Computed values

According to r2SCAN meta-GGA, an O atom (bonded to 1 In and 3 Ga; 3.56 Å from the defect) at interstitial H (charge -1; as a hydroxyl; nearest metals Ga at 2.4 Å, Ga at 2.7 Å, In at 2.7 Å, Ga at 2.9 Å and Ga at 3.6 Å) in amorphous InGaO_x (In/Ga = 1/5) (remark: such values missed their lab check; a learned potential made the glass; metals trap two of the electrons, and in HSE06 such forms are almost never as stable as charge +1; includes a lasting rearrangement of the glass) has a NQCC C_Q for ¹⁷O of 1.74 MHz and a η (EFG) of 0.78.

According to HSE06 on r2SCAN geometries, an O atom (bonded to 4 In; 2.98 Å from the defect) at an O vacancy (charge +2; the missing O was bonded to 3 In and 1 Zn; nearest metals Zn at 2.1 Å, In at 2.2 Å, In at 2.3 Å, In at 2.3 Å and Ga at 3.4 Å) in amorphous In-Ga-Zn oxide (In:Ga:Zn = 10:1:1) (remark: such values missed their lab check; a learned potential made the glass) has a NQCC C_Q for ¹⁷O of -2.03 MHz.

At the r2SCAN meta-GGA level, an O atom (bonded to 3 In and 1 Ga; 2.65 Å from the defect) at an O vacancy holding one H (charge -1; as H on metal; the missing O was bonded to 3 In and 1 Zn; nearest metals Ga at 1.7 Å, In at 1.7 Å, In at 2.5 Å, In at 2.9 Å and Zn at 3.2 Å) in a-In–Ga–Zn–O with cation ratio In:Ga:Zn = 4:1:1 (remark: such values missed their lab check; a learned potential made the glass; metals trap two of the electrons, and in HSE06 such forms are almost never as stable as charge +1) shows a NQCC C_Q for ¹⁷O of 2.52 MHz and a η (EFG) of 0.69.

According to r2SCAN meta-GGA, an O atom (bonded to 1 In and 2 Ga; 3.42 Å from the defect) at interstitial H (charge +1; as a hydroxyl; nearest metals Ga at 2.5 Å, In at 2.6 Å, In at 2.8 Å, Zn at 2.8 Å and Ga at 2.8 Å) in am-InGaZnO₄ (remark: such values missed their lab check; a learned potential made the glass; the sign means little, as η is near 1) has a NQCC C_Q for ¹⁷O of -3.72 MHz and a η (EFG) of 0.99.

According to LAK on r2SCAN geometries, an O atom (bonded to 2 In and 2 Zn; 3.56 Å from the defect) at an O vacancy holding two H (charge +2; as one H on metal and a hydroxyl; the missing O was bonded to 4 In; nearest metals In at 2.0 Å, In at 2.2 Å, In at 2.3 Å, In at 2.5 Å and Ga at 3.5 Å) in a-In–Ga–Zn–O with cation ratio In:Ga:Zn = 3:1:2 (remark: such values missed their lab check; a learned potential made the glass; includes a lasting rearrangement of the glass) has a NQCC C_Q for ¹⁷O of 1.91 MHz.

At the r2SCAN meta-GGA level, an O atom (bonded to 1 Ga and 2 Zn; 3.10 Å from the defect) at an O vacancy (charge +2; the missing O was bonded to 1 In, 1 Ga and 2 Zn; nearest metals Zn at 1.7 Å, In at 2.3 Å, Ga at 2.5 Å, Zn at 3.1 Å and Zn at 3.3 Å) in a-In–Ga–Zn–O with cation ratio In:Ga:Zn = 1:1:2 (remark: such values missed their lab check; a learned potential made the glass; includes a lasting rearrangement of the glass) shows a NQCC C_Q for ¹⁷O of 6.09 MHz and a η (EFG) of 0.24.

According to HSE06 on r2SCAN geometries, an O atom (bonded to 2 In and 2 Ga; 3.65 Å from the defect) at an O vacancy holding two H (charge +2; as one H on metal and a hydroxyl; the missing O was bonded to 4 In; nearest metals In at 2.1 Å, In at 2.2 Å, In at 2.3 Å, In at 2.6 Å and In at 3.6 Å) in amorphous InGaO_x (In/Ga = 2/1) (remark: such values missed their lab check; a learned potential made the glass) has a NQCC C_Q for ¹⁷O of -2.55 MHz.

At the r2SCAN meta-GGA level, an O atom (bonded to 1 In, 1 Ga and 1 Zn at 1.87 to 2.20 Å) in a-In–Ga–Zn–O with cation ratio In:Ga:Zn = 1:3:6 (quenched structure 2, no defects) (remark: such values missed their lab check; a learned potential made the glass) shows a NQCC C_Q for ¹⁷O of 4.16 MHz and a η (EFG) of 0.54.

At the LAK on r2SCAN geometries level, an O atom (neighbours Ga at 1.87 Å (which has 3 O), Zn at 1.98 Å (4 O), In at 2.28 Å (5 O), In at 2.57 Å (6 O); 2.77 Å from the defect) at an O vacancy holding two H (charge 0; as two H on metals; the missing O was bonded to 2 Ga and 1 Zn; nearest metals Zn at 1.9 Å, Ga at 1.9 Å, Ga at 2.1 Å, Ga at 3.0 Å and Ga at 3.1 Å) in a-In–Ga–Zn–O with cation ratio In:Ga:Zn = 1:1:4 (remark: such values missed their lab check; a learned potential made the glass; includes a lasting rearrangement of the glass) shows a NQCC C_Q for ¹⁷O of 1.93 MHz and a η (EFG) of 0.85.

According to HSE06 on r2SCAN geometries, an O atom (bonded to 3 In; to 3 In and 1 Zn without the defect; 2.91 Å from the defect) at interstitial H (charge +1; as a hydroxyl; nearest metals In at 2.6 Å, In at 2.6 Å, In at 2.7 Å, In at 2.8 Å and In at 2.8 Å) in amorphous In-Zn oxide (In:Zn = 1:1) (remark: such values missed their lab check; a learned potential made the glass; includes a lasting rearrangement of the glass) has a NQCC C_Q for ¹⁷O of 5.41 MHz.

According to LAK on r2SCAN geometries, an O atom (bonded to 3 Ga at 1.86 to 1.91 Å) in amorphous InGaO_x (In/Ga = 1/2) (quenched structure 2, no defects) (remark: such values missed their lab check; a learned potential made the glass) has a NQCC C_Q for ¹⁷O of 6.34 MHz.

At the LAK on r2SCAN geometries level, an O atom (bonded to 3 In at 2.08 to 2.12 Å) in amorphous In2O3 (defect-free, quenched sample 3) (remark: such values missed their lab check; a learned potential made the glass) shows a NQCC C_Q for ¹⁷O of 4.49 MHz.

According to LAK on r2SCAN geometries, an O atom (bonded to 2 Ga and 1 Zn; 3.38 Å from the defect) at an O vacancy holding one H (charge +1; as H on metal; the missing O was bonded to 4 Zn; nearest metals Zn at 1.8 Å, Zn at 2.0 Å, Zn at 2.5 Å, Zn at 3.0 Å and Ga at 3.0 Å) in amorphous GaZnO_x (Ga/Zn = 1/2) (remark: such values missed their lab check; a learned potential made the glass) has a NQCC C_Q for ¹⁷O of 4.59 MHz.

According to LAK on r2SCAN geometries, an O atom (bonded to 2 In, 1 Ga and 1 Zn at 1.85 to 2.43 Å) in a-In–Ga–Zn–O with cation ratio In:Ga:Zn = 2:1:3 (quenched structure 2, no defects) (remark: such values missed their lab check; a learned potential made the glass) has a NQCC C_Q for ¹⁷O of 2.30 MHz.

At the HSE06 on r2SCAN geometries level, an O atom (bonded to 4 In; 3.72 Å from the defect) at an O vacancy (charge +2; the missing O was bonded to 3 In and 1 Ga; nearest metals In at 2.2 Å, Ga at 2.3 Å, In at 2.3 Å, In at 2.8 Å and Ga at 3.1 Å) in amorphous InGaO_x (In/Ga = 3/1) (remark: such values missed their lab check; a learned potential made the glass) shows a NQCC C_Q for ¹⁷O of -2.06 MHz.

At the LAK on r2SCAN geometries level, an O atom (bonded to 3 Ga; 3.22 Å from the defect) at an O vacancy (charge +2; the missing O was bonded to 2 Ga and 1 Zn; nearest metals Zn at 2.6 Å, Ga at 2.9 Å, Ga at 3.0 Å, Ga at 3.1 Å and Ga at 3.2 Å) in amorphous Ga-Zn oxide (Ga:Zn = 2:1) (remark: such values missed their lab check; a learned potential made the glass) shows a NQCC C_Q for ¹⁷O of 5.44 MHz.

According to HSE06 on r2SCAN geometries, an O atom (bonded to 1 In and 3 Zn; 3.27 Å from the defect) at interstitial H (charge +1; as a hydroxyl; nearest metals Zn at 2.4 Å, Zn at 2.4 Å, In at 2.5 Å, Zn at 2.8 Å and In at 2.9 Å) in amorphous In-Ga-Zn oxide (In:Ga:Zn = 5:1:6) (remark: such values missed their lab check; a learned potential made the glass) has a NQCC C_Q for ¹⁷O of -2.91 MHz.

At the HSE06 on r2SCAN geometries level, an O atom (bonded to 1 In and 2 Ga; 2.54 Å from the defect) at an O vacancy holding one H (charge +1; as H on metal; the missing O was bonded to 1 In and 2 Ga; nearest metals Ga at 1.7 Å, In at 2.2 Å, Ga at 2.8 Å, In at 3.4 Å and Ga at 3.6 Å) in amorphous InGaO_x (In/Ga = 1/1) (remark: such values missed their lab check; a learned potential made the glass; includes a lasting rearrangement of the glass) shows a NQCC C_Q for ¹⁷O of 6.46 MHz.

At the HSE06 on r2SCAN geometries level, an O atom (bonded to 2 Ga and 1 Zn; 2.47 Å from the defect) at an O vacancy holding one H (charge -1; as H on metal; the missing O was bonded to 1 In, 2 Ga and 1 Zn; nearest metals Ga at 1.6 Å, In at 1.8 Å, Ga at 2.1 Å, Zn at 2.6 Å and Zn at 3.6 Å) in a-In–Ga–Zn–O with cation ratio In:Ga:Zn = 1:2:1 (remark: such values missed their lab check; a learned potential made the glass; metals trap two of the electrons, and in HSE06 such forms are almost never as stable as charge +1) shows a NQCC C_Q for ¹⁷O of 5.16 MHz.

At the r2SCAN with semicore states level, an O atom (bonded to 2 In and 1 Ga at 1.83 to 2.16 Å) (the higher in coupling of 2 such) in amorphous In-Ga-Zn oxide (In:Ga:Zn = 2:1:1) (defect-free, quenched sample 5) (remark: such values missed their lab check; a learned potential made the glass) shows a NQCC C_Q for ¹⁷O of 5.49 MHz.

According to HSE06 on r2SCAN geometries, an O atom (neighbours Ga at 1.85 Å (which has 4 O), Zn at 1.89 Å (4 O), In at 2.05 Å (5 O); 3.82 Å from the defect) at an O vacancy (charge +2; the missing O was bonded to 1 In and 2 Ga; nearest metals Ga at 1.7 Å, Ga at 2.1 Å, In at 2.8 Å, Zn at 3.0 Å and Ga at 3.4 Å) in a-In–Ga–Zn–O with cation ratio In:Ga:Zn = 1:4:1 (remark: such values missed their lab check; a learned potential made the glass) has a NQCC C_Q for ¹⁷O of 5.40 MHz and a η (EFG) of 0.28.

According to LAK on r2SCAN geometries, an O atom (bonded to 3 In and 1 Zn; 3.70 Å from the defect) at interstitial H (charge +1; as a hydroxyl; nearest metals In at 2.3 Å, In at 2.5 Å, In at 2.6 Å, Ga at 2.6 Å and In at 3.2 Å) in amorphous In-Ga-Zn oxide (In:Ga:Zn = 5:1:3) (remark: such values missed their lab check; a learned potential made the glass) has a NQCC C_Q for ¹⁷O of 1.60 MHz.

At the HSE06 on r2SCAN geometries level, an O atom (bonded to 3 Ga; 3.63 Å from the defect) at an O vacancy holding one H (charge -1; as H on metal; the missing O was bonded to 3 Ga; nearest metals Ga at 1.1 Å, Ga at 1.6 Å, Ga at 2.5 Å, Ga at 3.1 Å and Ga at 3.4 Å) in am-Ga₂O₃ (remark: such values missed their lab check; a learned potential made the glass; metals trap two of the electrons, and in HSE06 such forms are almost never as stable as charge +1) shows a NQCC C_Q for ¹⁷O of 4.35 MHz.

According to r2SCAN with semicore states, an O atom (bonded to 3 In at 2.02 to 2.10 Å) in a-In–Ga–Zn–O with cation ratio In:Ga:Zn = 2:2:1 (quenched structure 4, no defects) (remark: such values missed their lab check; a learned potential made the glass) has a NQCC C_Q for ¹⁷O of 4.28 MHz.

According to r2SCAN meta-GGA, an O atom (bonded to 4 Zn; 2.62 Å from the defect) at an O vacancy (charge +2; the missing O was bonded to 4 Zn; nearest metals Zn at 1.7 Å, Zn at 2.1 Å, Zn at 2.9 Å, Zn at 2.9 Å and Zn at 3.0 Å) in amorphous In-Zn oxide (In:Zn = 1:5) (remark: such values missed their lab check; a learned potential made the glass) has a NQCC C_Q for ¹⁷O of -1.77 MHz and a η (EFG) of 0.72.

According to LAK on r2SCAN geometries, an O atom (bonded to 4 In at 2.13 to 2.19 Å) in amorphous In-Ga-Zn oxide (In:Ga:Zn = 3:1:1) (defect-free, quenched sample 1) (remark: such values missed their lab check; a learned potential made the glass) has a NQCC C_Q for ¹⁷O of 2.27 MHz.

At the LAK on r2SCAN geometries level, an O atom (bonded to 1 In and 3 Zn at 1.99 to 2.33 Å) in amorphous InZnO_x (In/Zn = 1/2) (quenched structure 1, no defects) (remark: such values missed their lab check; a learned potential made the glass) shows a NQCC C_Q for ¹⁷O of -2.42 MHz.

According to HSE06 on r2SCAN geometries, an O atom (bonded to 3 Ga at 1.84 to 1.89 Å) in amorphous In-Ga-Zn oxide (In:Ga:Zn = 2:3:1) (defect-free, quenched sample 1) (remark: such values missed their lab check; a learned potential made the glass) has a NQCC C_Q for ¹⁷O of 5.64 MHz.

According to r2SCAN meta-GGA, an O atom (of a hydroxyl; neighbours Ga at 1.95 Å (which has 3 O), In at 2.15 Å (6 O); H at 0.988 Å; 0.99 Å from the defect) at interstitial H (charge -1; as a hydroxyl; nearest metals Ga at 2.4 Å, In at 2.7 Å, In at 2.8 Å, Ga at 3.1 Å and Zn at 3.4 Å) in amorphous In-Ga-Zn oxide (In:Ga:Zn = 1:3:2) (remark: such values missed their lab check; a learned potential made the glass; metals trap two of the electrons, and in HSE06 such forms are almost never as stable as charge +1) has a NQCC C_Q for ¹⁷O of 5.79 MHz and a η (EFG) of 0.75.

At the HSE06 on r2SCAN geometries level, an O atom (bonded to 4 In; 2.46 Å from the defect) at an O vacancy holding two H (charge 0; as two H on metals; the missing O was bonded to 3 In; nearest metals In at 1.9 Å, In at 2.2 Å, In at 2.3 Å, Zn at 2.9 Å and Zn at 3.2 Å) in a-In–Ga–Zn–O with cation ratio In:Ga:Zn = 4:2:3 (remark: such values missed their lab check; a learned potential made the glass) shows a NQCC C_Q for ¹⁷O of 3.33 MHz.

According to LAK on r2SCAN geometries, an O atom (bonded to 2 In and 2 Zn; 3.17 Å from the defect) at an O vacancy holding one H (charge +1; as H on metal; the missing O was bonded to 2 In and 2 Zn; nearest metals Zn at 1.8 Å, Zn at 1.9 Å, In at 2.2 Å, In at 2.6 Å and Ga at 3.4 Å) in a-In–Ga–Zn–O with cation ratio In:Ga:Zn = 2:1:2 (remark: such values missed their lab check; a learned potential made the glass) has a NQCC C_Q for ¹⁷O of 1.80 MHz.